Crystal; Symmetry; Functional; Remark; Result
CsBaPaO4; I4mm; HSE06 hybrid DFT; -; calculated Eg 5.05 eV
K2Cd2Te2Se; C2/m; r2SCAN+rVV10; -; energy separation between the two highest valence bands 0.00 eV
C13H12BF2N3; P-1; r2SCAN+rVV10; -; "electron density-of-states effective mass 5.4 m₀; Nc at room temperature 3.1e+20 cm⁻³; energy separation between the two lowest conduction bands 0.10 eV; effective mass (holes) 5.3 m₀; valence-band density-of-states effective mass 6.8 m₀; NV (300 K) 4.4e+20 cm⁻³"
Hf2ON2; C2/c; r2SCAN meta-GGA; -; me* 1.90 m₀
MgPt9Al2; P4/mmm; r2SCAN meta-GGA; -; "principal component of the electric field gradient at the magnesium site 0.19 ×10²¹ V/m²; asymmetry parameter of the electric field gradient at Mg 0.00; magnitude of CQ(Mg) 0.921 MHz; highest Mg NQR frequency 0.276 MHz; principal component of the electric field gradient at the aluminum site -0.11 ×10²¹ V/m²; asymmetry parameter of the electric field gradient at Al 0.00"
ZnInGaSe2S2; C2; r2SCAN meta-GGA; -; "hole effective mass at 3 degrees from the crystallographic a direction 0.43 m₀; mh* along b 1.1 m₀; hole effective mass at 3° from the normal to the ab plane 3.4 m₀"
Ti2Nb6Mo; P-1; r2SCAN meta-GGA; -; N(EF) 1.23 per eV per atom
TaRu2Au; P4/mmm; r2SCAN meta-GGA; -; calculated electronic band gap Eg with SOC included 0.00 eV
Na2Al2SiS6; Cc; HSE06 hybrid DFT; -; "calculated minimum direct band gap 4.34 eV; calculated electronic band gap Eg with SOC included 4.32 eV"
Ba2In4GaGe3; P-4m2; r2SCAN meta-GGA; -; "mean Bader effective charge QB of Ba 1.29 e; mean Bader effective charge QB of In 0.06 e; mean Bader effective charge QB of Ga -0.46 e; mean Bader effective charge QB of Ge -0.78 e"
CaH2At2; C2/m; r2SCAN+rVV10; -; "smallest hydrogen–hydrogen separation d_min 0.74 angstrom; shortest Ca–At distance 3.23 angstrom"
Sr2CoSbO6; P21/c; r2SCAN+U; -; abs(m_spin) on Co (SOC) 2.98 μ_B
La2ZnIn; Fm-3m; r2SCAN meta-GGA; -; formation enthalpy -0.47 eV atom⁻¹
Y3Au2Al4; C2/m; r2SCAN meta-GGA; -; N(EF) 0.38 per eV per atom
Ta4Nb5In; P4/mmm; r2SCAN meta-GGA; -; "ε″ (interband, 0.5 eV) 104; ε″ (interband, 0.75 eV) 70; ε″ (interband, 1 eV) 52; ε″ (interband, 1.25 eV) 36; ε″ (interband, 1.5 eV) 24; ε″ (interband, 2 eV) 18"
Ba3Pd2; R-3; r2SCAN meta-GGA; -; elastic stiffness C15 0.6 GPa
Cs4CeSm3S8; R-3m; HSE06 hybrid DFT; 4f levels left out; calculated Eg 2.70 eV
CaNi2Ge; Pmmn; r2SCAN meta-GGA; -; "ħω_p 4.12 eV; root-mean-square Fermi velocity 5.14 ×10⁵ m/s; ρλ 16.6 ×10⁻¹⁶ Ω m²; min. plasma freq. 1.37 eV; largest principal plasma frequency 5.09 eV; ρ0λ along the best axis 10.7 ×10⁻¹⁶ Ω m²"
Ca2Rh3As2; C2/m; r2SCAN meta-GGA; -; "average QTAIM atomic volume of Ca 13.4 Å^3; average QTAIM atomic volume of Rh 21.0 Å^3; average QTAIM atomic volume of As 20.1 Å^3"
K2BiF8; C2/m; r2SCAN meta-GGA; -; electron mass 18° off the c-axis 32 m₀
Cs2LiCr3F12; R-3m; r2SCAN+U; -; electron effective mass in the ab plane 2.6 m₀
EuBi3O4Cl4; Pmm2; r2SCAN+rVV10; -; formation enthalpy -1.89 eV atom⁻¹
Sc3MgAg4; P4/mmm; r2SCAN meta-GGA; -; "Sc 3d contribution to N(EF) in states per eV per Sc atom 1.03; Ag 4d contribution to N(EF) in states per eV per Ag atom 0.065"
Co2MnIn; P4/mmm; r2SCAN meta-GGA; -; "principal component of the electric field gradient at the cobalt site 1.80 ×10²¹ V/m²; asymmetry parameter of the electric field gradient at Co 0.00; magnitude of CQ(Co) 18.2 MHz; highest Co NQR frequency 3.91 MHz; principal component of the electric field gradient at the manganese site 1.43 ×10²¹ V/m²; asymmetry parameter of the electric field gradient at Mn 0.00"
WRuP; Pnma; r2SCAN meta-GGA; -; "wavelength of the reflectance dip 670 nm; minimum reflectance of the dip 52 %"
RbTlAl2Br8; R-3; r2SCAN+rVV10; -; formation enthalpy -1.39 eV atom⁻¹
VFeB; P-62m; r2SCAN meta-GGA; -; magnetization M 0.00 μB/atom
Mg3Cu7Si4; C2/m; r2SCAN meta-GGA; -; "unscreened Drude plasma frequency ħω_p 5.26 eV; lowest unscreened intraband plasma energy over electric-field directions 4.38 eV; lowest-energy plasmon 16.33 eV; −ε′/ε″ (633 nm) 0.29; fraction of incident sunlight absorbed by an opaque specimen 36 %; visible light transmission (VLT) through a 10 nm film 24 %"
NaBiCr2O8; I-4m2; r2SCAN meta-GGA; -; "principal component of the electric field gradient at the sodium site 0.52 ×10²¹ V/m²; asymmetry parameter of the electric field gradient at Na 0.00; magnitude of CQ(Na) 1.31 MHz; highest Na NQR frequency 0.655 MHz; principal component of the electric field gradient at the bismuth site 4.83 ×10²¹ V/m²; asymmetry parameter of the electric field gradient at Bi 0.00"
Sr2MoO4; Immm; r2SCAN+U; -; "mean Bader effective charge QB of Sr 1.59 e; mean Bader effective charge QB of Mo 2.29 e; mean Bader effective charge QB of O -1.37 e"
Zr2Cu4As5; I4/mmm; r2SCAN meta-GGA; -; "Zr 4d contribution to N(EF) in states per eV per Zr atom 0.45; Cu 3d contribution to N(EF) in states per eV per Cu atom 0.084; As 4s contribution to N(EF) in states per eV per As atom 0.022; As 4p contribution to N(EF) in states per eV per As atom 0.18"
NiSn4; Ccce; r2SCAN meta-GGA; -; "elastic stiffness C44 22.3 GPa; elastic stiffness C55 25.3 GPa; elastic stiffness C66 25.6 GPa"